DFT results

O vacancy near the interface of m-HfO2(001) on a-SiO2, 0.2 Å from interface 1, on the monoclinic HfO2 side
functional: r2SCAN meta-GGA
remark: one site in one model; one charge is only metastable; the defect moves or rebonds away from this site; the same calculation in HSE06 missed its lab check
(+2/+1) charge transition level above the VBM of monoclinic HfO2: 4.80 eV